Computed values

crystal  case  functional  remark  core-level Al 2p3/2 binding-energy shift (relative to the substrate's own line) [eV]
hydroxylated α-Al2O3(0001), with 15.3 bridging OH per nm²  surface Al atom (bonded to 5 O; 1.4 Å below the adsorbate-free surface's top heavy atom; one of 2 alike) beside reacted TaBr5 (turned into Br5HOTa (with OH from the slab, with no bond to the surface)), coverage 0.73 per nm²  HSE06 ΔSCF on r²SCAN+rVV10 geometries  its lab check passed, but had no case like this; other products may be lower  0.45